Computed values

hydroxyl-terminated wurtzite ZnO(0001) with bridging OH at a surface density of 5.6 nm⁻², O atom (bonded to C, and to Zn of the surface; accepting an H bond from O; one of 2 alike) of intact adsorbed CO2, surface coverage 0.92 nm⁻²
functional: r2SCAN ΔSCF on r2SCAN+rVV10 geometries
remark: the slab has an unscreened polarization field; a bond of the surface opens
O 1s XPS shift due to final-state effects, measured from the substrate's own peak: 1.28 eV